formula; symmetry; functional; density of states at the Fermi level [per eV per atom]
La5Sn3As; P6_3/mcm; r²SCAN; 0.13
YPd5Ge; P4/mmm; r²SCAN; 0.14